KLaRu2O6 (P4/mmm), +6.75% shear strain between [100] and [001] | DFT-PBE | calculated VBM–CBM gap 0.00 eV
cubic TiSrO$_3$, at the lattice parameters of BaTiO$_3$ | GW (G0W0@LDA) | calculated VBM–CBM gap 3.03 eV; vs experimental value: unstrained TiSrO3 (Pm-3m): band gap 3.2 eV (298 K)
TiO$_2$ (#137) | GW (G0W0@LDA) | calculated VBM–CBM gap 3.84 eV; vs experimental value: TiO2 (phase not stated): band gap 3.0 eV (bulk)
NaLiH2 (P4/mmm) | DFT-PBE | calculated VBM–CBM gap 3.72 eV